Task: estimate the DFT-r2SCAN result for Ni3Si2 (space group #43).
Answer: plasma frequency 3.17 eV, rms Fermi velocity 3.73 ×10⁵ m/s, resistivity times mean free path 20.8 ×10⁻¹⁶ Ω m², lowest plasma frequency 2.70 eV, highest plasma frequency 3.54 eV and resistivity times mean free path along best axis 17.8 ×10⁻¹⁶ Ω m²

Task: estimate the DFT-r2SCAN result for Ir3Si (space group #140).
Answer: plasma frequency 2.56 eV, rms Fermi velocity 2.33 ×10⁵ m/s, resistivity times mean free path 19.5 ×10⁻¹⁶ Ω m², lowest plasma frequency 2.42 eV, highest plasma frequency 2.80 eV and resistivity times mean free path along best axis 18.5 ×10⁻¹⁶ Ω m²

Task: estimate the DFT-r2SCAN result for Ca2Ni3Ga2 (space group C2/m).
Answer: plasma frequency 4.15 eV, rms Fermi velocity 4.78 ×10⁵ m/s, resistivity times mean free path 14.7 ×10⁻¹⁶ Ω m², lowest plasma frequency 2.32 eV, highest plasma frequency 5.37 eV and resistivity times mean free path along best axis 10.0 ×10⁻¹⁶ Ω m²

Task: estimate the DFT-r2SCAN result for Sn3ZnAu4Ca2 (space group #115).
Answer: plasma frequency 5.06 eV, rms Fermi velocity 7.69 ×10⁵ m/s, resistivity times mean free path 15.6 ×10⁻¹⁶ Ω m², lowest plasma frequency 4.81 eV, highest plasma frequency 5.18 eV and resistivity times mean free path along best axis 14.1 ×10⁻¹⁶ Ω m²